Simulation summary

| Formula | Symmetry | Case | Functional | Remark | Result |
|---|---|---|---|---|---|
| MoAl5 | R-3c | missing aluminum atom neighboring a carbon interstitial, vacancy on the 18e Al site, in a hole beside the vacant site | r2SCAN + defect scattering theory | not checked against measurements | orientationally averaged specific residual resistivity (dilute limit) 43.0 μΩ cm per at.%; specific residual resistivity along the a axis (dilute limit) 44.2 μΩ cm per at.%; out-of-plane (c-axis) residual resistivity per at.%, dilute limit 40.7 μΩ cm per at.% |
| substitutional F at the O site in amorphous InGaZnO4 | - | O site, pre-defect bonds 1.89/1.89 Å to Ga and 2.20 Å to In, E_F = E_C, vs. ½F2 and ½O2 | HISS | a learned potential made the glass; not checked against measurements; one site in one model; includes a lasting rearrangement of the glass | defect formation energy E^f[X^q] for q = +1 -0.60 eV |
| reaction HfH(cyclo[CCHCHCHCH])CpCl* → HfH(cyclo[CCHCHCHCH])Cl* + (Cp)* on Hf/N-terminated HfN(100) | - | - | harmonic transition-state theory on r2SCAN+rVV10//rev-vdW-DF2 | the same calculation in rev-vdW-DF2 missed its lab check on barriers; the barrier may be far too high, as the path may not begin at the reactant's lowest pose; the saddle is mainly another motion than the bond's breaking | lg(k_fwd/s⁻¹) at 200 °C 3.0; lg(k_fwd/s⁻¹) at 300 °C 4.6; lg(k_fwd/s⁻¹) at 400 °C 5.8; log10(k_rev/s⁻¹) at 300 °C, per site at unit coverages 3.0 |
| Co diffusion along the Σ27 (115)[1-10] symmetric tilt grain boundary in fcc Cu | - | - | PBEsol | the same calculation in r2SCAN missed its lab check | energy barrier for migration along [1-10] of the pair formed by Co on a Cu site and a Cu vacancy 0.57 eV; energy barrier for migration along [55-2] of the pair formed by Co on a Cu site and a Cu vacancy 0.81 eV; migration energy of the Co interstitial or interstitialcy along [1-10] 0.41 eV |
| amorphous GaZnO_x (Ga/Zn = 1/2) | - | O atom (of a hydroxyl; neighbours Zn at 1.94 Å (which has 4 O), Zn at 2.04 Å (4 O), Zn at 2.14 Å (4 O); H at 0.971 Å; 0.97 Å from the defect) at an O vacancy holding two H (charge +2; as one H on metal and a hydroxyl; the missing O was bonded to 1 Ga and 3 Zn; nearest metals Ga at 1.7 Å, Zn at 2.1 Å, Zn at 2.3 Å, Zn at 2.9 Å and Ga at 3.4 Å) | LAK ΔSCF on r2SCAN geometries | a learned potential made the glass; without the cell's charged background, about 0.2 eV higher per unit of positive charge | E_B(O 1s) − ⟨E_B(O 1s, defect-free film)⟩ 2.24 eV |
| non-crystalline Al3O3N | - | reaction Al-O + H2 → Al-H + H-O of one molecule with one Al-O bond, for a single 1.74 Å bond selected for its low transition-state energy, attacked Al coordinated by 3 O and 1 N, leaving O by 3 Al at 117° and 126° to that bond | transition-state theory on r2SCAN+rVV10 | not checked against measurements; a learned potential made the glass; the search is unsure in glasses with a metal; the attacked bond doesn't fully break; no tunnelling or back reaction | log10 of the rate constant in s⁻¹ from the pre-reaction complex at 400 °C 7.4; log₁₀ of the pseudo-first-order rate constant per bond in s⁻¹, in equilibrium with gas at 1 bar and 400 °C -3.8; log10 of the rate constant in s⁻¹ from the pre-reaction complex at 900 °C 9.5; log₁₀ of the pseudo-first-order rate constant per bond in s⁻¹, in equilibrium with gas at 1 bar and 900 °C 0.5 |
| Pt | Fm-3m | in tension along [111], other stresses relaxed | r2SCAN | not checked against measurements; a lower, probably false magnetic state was set aside; approximate; only a few wavevectors were tested | Cauchy stress at the first lattice instability (elastic type) 6.48 GPa; engineering strain at which the crystal first becomes unstable in tension 4.4 % |
| amorphous InZnO_x (In/Zn = 5/1) | - | Zn atom (bonded to 4 O at 1.91 to 2.01 Å), quenched, defect-free, sample ID 5 | LAK on r2SCAN geometries | such values missed their lab check; a learned potential made the glass | electric quadrupole interaction constant C_Q(⁶⁷Zn) -20.6 MHz |